First-principles data

## Cd2HgZnS4 (R3m)
LDA results
E_form: -0.64 eV atom⁻¹

## In5AlP6 (P-4m2, no. 115)
r2SCAN results
E_form: -0.43 eV atom⁻¹

## Rb2SeSO5 (P1, no. 1)
MACE-MPA-0 (machine-learned potential) results
E_form: -1.55 eV atom⁻¹

## YSc2S3 (P-3m1)
HSE06 results
E_form: -2.08 eV atom⁻¹

## NiPd5GeSi2 (Amm2, no. 38)
MACE-MPA-0 (machine-learned potential) results
E_form: -0.59 eV atom⁻¹

## Cd3Hg2STe4 (Imm2, no. 44)
HSE06 results
remark: doubtful: it includes the strain energy of another functional's geometry
E_form: -0.49 eV atom⁻¹

## Ca2Zn3Se5 (R3m, no. 160)
PBEsol results
E_form: -1.02 eV atom⁻¹

## HfZrMoN2 (R3m, no. 160)
LDA results
E_form: -1.49 eV atom⁻¹